ZnSn3O4 [P4mm]; PBEsol; hole mass (harmonic mean over directions) 0.848 m_e
Ge3PbSn4 [P3m1]; AM05; density of states within about 0.2 eV of the Fermi level 0.152 states/eV per atom
BiSbSe3, nanosheet; rev-vdW-DF2 (remark: doubtful); ionization energy 6.0 eV
Li2SbNbS6 [R3]; PBEsol; calculated smallest direct gap 0.498 eV